{"formula": "fluorite-type PtAl2", "sg": "#225", "case": "Bi_Pt defect, 1 in 16", "xc": "DFT-LDA", "mean density of states in a window of roughly ±0.4 eV centred on E_F [states/eV per atom]": 0.363}